Computed values

[transition-state theory on HSE06-D3(BJ)//r2SCAN+rVV10] amorphous SiO2 with 4.1 OH per nm², reaction O-H* + SiMe3(NMe2) → O-SiMe3* + HNMe2 (SiMe3(NMe2) = (dimethylamino)trimethylsilane), 1.45 nm² cell, gas at 10 Pa (remark: r2SCAN+rVV10 missed its lab check on sticking probabilities; one patch of a glass that a learned potential made; the saddle may be that of another motion; the slab has a lower form): log10 of the net rate per site in s⁻¹, ignoring competing reactions (150 °C) = 1.4, log10 of the net rate per site in s⁻¹, ignoring competing reactions (250 °C) = 0.6, log10 of the net rate per site in s⁻¹, ignoring competing reactions (350 °C) = 0.0, log10 of the net rate per site in s⁻¹, ignoring competing reactions (450 °C) = -0.4
[transition-state theory on optB88-vdW//r2SCAN+rVV10] bare W(110) slab, reaction WOCl4 → WOCl3* + Cl* at a full inhibitor layer of butanethiol (bound by BuSH → C4H9* + S* + ½ H2; 2.7 per nm²), less one molecule per cell,, cell footprint 1.48 nm², gas pressure set to 10 Pa (remark: not checked against measurements; an unconfirmed saddle; the product can fall back, so it assumes a further step that takes 1 s; with estimated vibrations): log10 of the net rate per site in s⁻¹, ignoring competing reactions (250 °C) = 2.5, log10 of the net rate per site in s⁻¹, ignoring competing reactions (400 °C) = 1.9, log10 of the net rate per site in s⁻¹, ignoring competing reactions (550 °C) = 1.6